First-principles data

r2SCAN+rVV10 predicts that In(101)/1L-SnS has a rigid work of separation of 0.500 J/m², a sheet-to-surface distance of 3.15 Å, a WF of the contact of 3.93 eV and a vacuum level shift on adding the 2D layer of -0.0863 eV.
HSE06 + spin-orbit coupling gives Si/Si₀.₇₅Ge₀.₂₁₈₇₅Sn₀.₀₃₁₂₅, pseudomorphic on Si(001) an E_c(second layer) - E_c(first layer) of 0.0587 eV, an E_v(first layer) - E_v(second layer) of -0.360 eV, a computed band gap of the first layer of 1.12 eV and a computed band gap of the second layer of 0.821 eV.